First-principles data

MoWSe4 (space group P-3m1), As substituting for Se (site 2 of 4), 1 in 24 by PBE+D3(BJ) -> unit-cell edge length a 3.284 Å, c lattice constant 25.29 Å, average distance from the dopant site to its 3 nearest neighbors 2.540 Å, relative change in mean atomic volume -0.576 %
ordered CdSe₀.₂₅S₀.₇₅ (space group Pm3̄m) by WC (remark: doubtful: it includes the strain energy of another functional's geometry) -> enthalpy of mixing ΔH_mix from the Fm3̄m end members CdS and CdSe 12.52 meV per atom
Be₂AlNi₃ (space group P3̄m1) by PBEsol -> formation energy -0.5 eV/atom
HfGeO₄ (space group Cmmm), (100) surface, 9.8 Å thick film by SevenNet-0+D3(BJ) (machine-learned potential) -> E_surf 1.3 J/m^2